Simulation summary

tetragonal TaAs(103)/orthorhombic Sb2Se3(101) stack | r²SCAN+rVV10 (remark: this method failed a lab check: work of separation) | ideal work of separation 0.651 J m⁻²
orthorhombic CdP2(010)/rhombohedral Al2O3(01-12) stack, fit 2 | r²SCAN+rVV10 | ideal work of separation 0.591 J m⁻² | closest atomic contact across the interface 2.39 Å | interface dipole (ID) -0.0877 eV
hexagonal MoSe2(0001)/orthorhombic BaBr2(001) stack | r²SCAN+rVV10 | ideal work of separation 0.276 J m⁻² | closest atomic contact across the interface 3.42 Å | interface dipole (ID) -0.145 eV
tetragonal Nb5Si3(110)/orthorhombic Mo2C(010) stack | r²SCAN+rVV10 | ideal work of separation 5.53 J m⁻² | closest atomic contact across the interface 2.18 Å | ΔΦ (Nb5Si3 relative to Mo2C) -0.366 eV
Fm-3m MgO(100) on P63/mmc Al5C3N(0001) | r²SCAN+rVV10 | ideal work of separation 1.01 J m⁻² | closest atomic contact across the interface 2.02 Å | interface dipole (ID) -1.16 eV
P63/mmc Ti3SiC2(0001) on I-42d CuGaS2(101) | r²SCAN+rVV10 (remark: this method failed a lab check: work of separation) | ideal work of separation 3.15 J m⁻²
P-3m1 Rb2PtC2(11-20) on P63/mmc MoTe2(0001) | r²SCAN+rVV10 | ideal work of separation 0.407 J m⁻² | closest atomic contact across the interface 3.57 Å | interface dipole (ID) -1.23 eV
cubic Na(100)/cubic YP(100) stack, fit 2 | r²SCAN+rVV10 | ideal work of separation 0.586 J m⁻² | closest atomic contact across the interface 2.77 Å | ΔΦ (Na relative to YP) -1.31 eV
Al-ended Ti2AlC(0001) with a La(001) overlayer | r²SCAN+rVV10 | ideal work of separation 2.17 J m⁻² | effective work of adhesion min(W_sep, 2γ_metal) 1.68 J m⁻² | contact angle θ 0 ° | equilibrium interface separation d_eq 2.38 Å
orthorhombic SrIn2O4(001)/trigonal La2O3(0001) stack | r²SCAN+rVV10 | ideal work of separation 1.35 J m⁻² | closest atomic contact across the interface 2.19 Å | interface dipole (ID) 0.0690 eV
cubic Pt(100)/hexagonal CuAlO2(10-10) stack | r²SCAN+rVV10 (remark: this method failed a lab check: work of separation) | ideal work of separation 1.27 J m⁻²
cubic Nb3Ge(110)/cubic TiNiSn(110) stack | r²SCAN+rVV10 (remark: this method failed a lab check: work of separation) | ideal work of separation 3.74 J m⁻²